DFT results

When [WOF$_{2}$(OH)(H$_{2}$O)$_{2}$](aq) + e⁻ ⇌ [WF$_{2}$(OH)$_{3}$(H$_{2}$O)]⁻(aq) is calculated with PBE0-D3(BJ)/SMD//B3LYP-D4 with 12 explicit outer waters (remark: the method's mean absolute error on like measurements is 0.19 V), the standard half-cell reduction potential versus SHE is -1.13 V.
We ran ωB97M-V/SMD//B3LYP-D4 with 12 explicit outer waters on the aqueous half-reaction [Cu(C2H6O2)(H2O)5]²⁺ + e⁻ ⇌ [Cu(C2H6O2)(H2O)2]⁺ + 3 H2O (ligand, in any protonation state: ethylene glycol) (remark: the method's mean absolute error on like measurements is 0.19 V; a species often fell apart among outer waters) and found that its standard half-cell reduction potential versus SHE is 0.23 V.
We ran LC-ωPBE-D3(BJ)/SMD//B3LYP-D4 with no outer waters on the one-electron, one-H⁺ reduction of [WF$_{5}$(OH)] to [WF$_{5}$(H$_{2}$O)] in aqueous solution (remark: the same calculation in ωB97M-V/SMD missed its lab check; the method's mean absolute error on like measurements is 0.44 V) and found that its standard half-cell reduction potential versus SHE is 0.23 V.
When the electrode reaction [V(NH$_{3}$)(H$_{2}$O)$_{5}$]³⁺ + e⁻ ⇄ [V(NH$_{3}$)(H$_{2}$O)$_{5}$]²⁺ (aqueous) is calculated with r2SCAN-D4/SMD//B3LYP-D4 with 12 explicit outer waters (remark: the method's mean absolute error on like measurements is 0.30 V), the standard half-cell reduction potential versus SHE is -0.28 V.
When the aqueous half-reaction [As(C6H4O2)(OH)4]⁻ + 2 e⁻ ⇌ [AsO2(C6H4O2)]³⁻ + 2 H2O (ligand, in any protonation state: catecholate) is calculated with PBE0-D3(BJ)/SMD//B3LYP-D4 with no outer waters and a literature proton hydration energy (remark: the same calculation in ωB97M-V/SMD missed its lab check; the method's mean absolute error on like measurements is 0.38 V), the standard half-cell reduction potential versus SHE is -0.93 V.
When the aqueous half-reaction [TiOF3(OH)]²⁻ + H⁺ + e⁻ ⇌ [TiF3(OH)2]²⁻ is calculated with ωB97M-V/SMD//B3LYP-D4 with 12 explicit outer waters (remark: the method's mean absolute error on like measurements is 0.19 V), the standard half-cell reduction potential versus SHE is -0.52 V.
When the aqueous half-reaction [Cu(C2H3O3)(H2O)4]⁺ + e⁻ ⇌ [Cu(C2H3O3)(H2O)] + 3 H2O (ligand, in any protonation state: glycolate) is calculated with r2SCAN-D4/SMD//B3LYP-D4 with no outer waters and a literature proton hydration energy (remark: the same calculation in ωB97M-V/SMD missed its lab check; the method's mean absolute error on like measurements is 0.26 V), the standard half-cell reduction potential versus SHE is 0.14 V.
We ran ωB97M-V/SMD//B3LYP-D4 with no outer waters and a literature proton hydration energy on the one-electron reduction of aqueous [Cu(C$_{4}$H$_{2}$O$_{4}$)(H$_{2}$O)$_{3}$] to [Cu(C$_{4}$H$_{2}$O$_{4}$)(H$_{2}$O)$_{2}$]⁻ and H$_{2}$O (ligand, in any protonation state: maleate) (remark: this method missed its lab check; the method's mean absolute error on like measurements is 0.49 V) and found that its standard half-cell reduction potential versus SHE is 0.21 V.
When the electrode reaction [Ni(NH$_{3}$)$_{6}$]³⁺ + e⁻ ⇄ [Ni(NH$_{3}$)$_{6}$]²⁺ (aqueous) is calculated with ωB97M-V/SMD//B3LYP-D4 with no outer waters and a literature proton hydration energy (remark: this method missed its lab check; the method's mean absolute error on like measurements is 0.49 V), the standard half-cell reduction potential versus SHE is 1.91 V.
We ran LC-ωPBE-D3(BJ)/SMD//B3LYP-D4 with no outer waters and a literature proton hydration energy on the aqueous reduction [CeF4(H2O)4] + e⁻ → [CeF4(H2O)3]⁻ + H2O (remark: the same calculation in ωB97M-V/SMD missed its lab check; the method's mean absolute error on like measurements is 0.44 V) and found that its standard half-cell reduction potential versus SHE is 0.92 V.
When the electrode reaction [Mn(NH$_{3}$)$_{5}$(H$_{2}$O)]³⁺ + e⁻ ⇄ [Mn(NH$_{3}$)$_{5}$(H$_{2}$O)]²⁺ (aqueous) is calculated with PBE0-D3(BJ)/SMD//B3LYP-D4 with no outer waters and a literature proton hydration energy (remark: the same calculation in ωB97M-V/SMD missed its lab check; the method's mean absolute error on like measurements is 0.38 V), the standard half-cell reduction potential versus SHE is 0.96 V.
We ran PBE0-D3(BJ)/SMD//B3LYP-D4 with no outer waters and a literature proton hydration energy on the aqueous half-reaction [Ru(NH3)2(H2O)4]⁴⁺ + e⁻ ⇌ [Ru(NH3)2(H2O)4]³⁺ (remark: the same calculation in ωB97M-V/SMD missed its lab check; the method's mean absolute error on like measurements is 0.38 V) and found that its standard half-cell reduction potential versus SHE is 2.64 V.
We ran LC-ωPBE-D3(BJ)/SMD//B3LYP-D4 with no outer waters and a literature proton hydration energy on the one-electron reduction of aqueous [NiCl$_{4}$(H$_{2}$O)$_{2}$]⁻ to [NiCl$_{4}$(H$_{2}$O)$_{2}$]²⁻ (remark: the same calculation in ωB97M-V/SMD missed its lab check; the method's mean absolute error on like measurements is 0.44 V; a species may have a lower form) and found that its standard half-cell reduction potential versus SHE is 1.70 V.